Calculated properties

When PdMgSr in P4/nmm is calculated with PBEsol, the net magnetization is 0.00 Bohr magnetons per atom.
When PbTeO3 in R3m is calculated with r²SCANh, the net magnetization is 0.00 Bohr magnetons per atom.
We ran r²SCAN on lithium zinc vanadate in Cmcm and found that its net magnetization is 0.00 Bohr magnetons per atom.
We ran rev-vdW-DF2 on Tl2CaSr3N2 in Amm2 and found that its net magnetization is 0.00 Bohr magnetons per atom.
When Al2ZnLi2 in R-3m is calculated with r²SCAN, the net magnetization is 0.00 Bohr magnetons per atom.
When Li4BaCaPt4 in P4/mmm is calculated with r²SCAN, the net magnetization is 0.00 Bohr magnetons per atom.
We ran r²SCAN+rVV10 on SnCaNa5Sb in P-6m2 and found that its net magnetization is 0.00 Bohr magnetons per atom.
We ran r²SCAN+rVV10 on Cu2KSe2 in C2/m and found that its net magnetization is 0.00 Bohr magnetons per atom.
We ran r²SCAN+rVV10 on LaRu2Al2B in P4/mmm and found that its net magnetization is 0.00 Bohr magnetons per atom.
We ran r²SCAN on Zn7Sr3Ba2 in P-62m (remark: the magnetic order is undecided) and found that its net magnetization is 0.04 Bohr magnetons per atom.
We ran r²SCAN on Al3AgMg3Si2 in P-62m and found that its net magnetization is 0.00 Bohr magnetons per atom.
We ran r²SCAN on ZrBa2Si2O8 in P4bm and found that its net magnetization is 0.00 Bohr magnetons per atom.
We ran r²SCAN on Ag3K3Sb2 in R-3m and found that its net magnetization is 0.00 Bohr magnetons per atom.
We ran PBEsol on PdCaLi in Pnma and found that its net magnetization is 0.00 Bohr magnetons per atom.
When KMgP in P4/nmm is calculated with r²SCAN, the net magnetization is 0.00 Bohr magnetons per atom.
We ran r²SCAN+rVV10 on RbInS2 in I-42d and found that its net magnetization is 0.00 Bohr magnetons per atom.